- HoCu2Si2 (I4/mmm): r2SCAN interband ε2 (0.5 eV) 23, interband ε2 (0.75 eV) 21, interband ε2 (1 eV) 18, interband ε2 (1.25 eV) 16, interband ε2 (1.5 eV) 20, interband ε2 (2 eV) 19
- Bi2CdO6 (P321): r2SCAN energy of formation -0.99 eV/atom
- K6(SeO5)(SeO4) (P41212): r2SCAN electrons per atom (filled shells, K 3p) 6.0, band centre from the valence band top (filled shells, K 3p) -12.81 eV, electrons per atom (filled shells, Se 4p) 1.4, band centre from the valence band top (filled shells, Se 4p) -6.38 eV, electrons per atom (filled shells, O 2p) 5.0, band centre from the valence band top (filled shells, O 2p) -2.97 eV
- barium yttrium hafnium oxide Ba3YHf2O9 (P-3m1, No. 164): r2SCAN theoretical whole band gap of the insulating spin 4.87 eV